hexagonal IrOsTa (space group #194) by r2SCAN -> ρ_calc 20.34 g/cm3, atomisation energy per atom 8.16 eV per atom, Fermi-level density of states 0.72 per eV per atom
MgRuAs (space group P4/nmm) by r2SCAN -> ρ_calc 6.53 g/cm3, E_compound − E_competing phases 56 meV per atom, atomisation energy per atom 4.09 eV per atom, Fermi-level density of states 0.64 per eV per atom
monoclinic Br₅Li₃NaRb (space group #4) by r2SCAN -> ρ_calc 2.90 g/cm3, atomisation energy per atom 3.08 eV per atom
orthorhombic B₂CeOs (space group #62) by r2SCAN -> ρ_calc 11.37 g/cm3, atomisation energy per atom 6.69 eV per atom, Fermi-level density of states 0.063 per eV per atom
orthorhombic CFe₂LuSi (space group #63) by r2SCAN -> ρ_calc 8.35 g/cm3, E_compound − E_competing phases -24 meV per atom, atomisation energy per atom 5.64 eV per atom, Fermi-level density of states 0.33 per eV per atom
rhombohedral CsO₃Pt₂ (space group #166) by r²SCAN+rVV10 -> ρ_calc 8.73 g/cm3, E_compound − E_competing phases 42 meV per atom, atomisation energy per atom 4.46 eV per atom
filled skutterudite BaFe₄Sb₁₂ by r2SCAN -> ρ_calc 7.63 g/cm3, E_compound − E_competing phases 49 meV per atom, atomisation energy per atom 3.13 eV per atom, Fermi-level density of states 0.33 per eV per atom
orthorhombic GaO₂Rb (space group #64) by r2SCAN -> ρ_calc 4.45 g/cm3, E_compound − E_competing phases 11 meV per atom, atomisation energy per atom 4.31 eV per atom